DFT results

ring-C5 adsorbed on Ru(0001) (ring-C5: a ring of bare carbon atoms) was studied in rev-vdW-DF2, where its net adsorbate charge (Bader partitioning of the electron density) equals -1.49 e, its Δφ on adsorption at 1.02 nm² per adsorbate equals 0.16 eV and its highest harmonic vibrational frequency of the adsorbate equals 951 1/cm.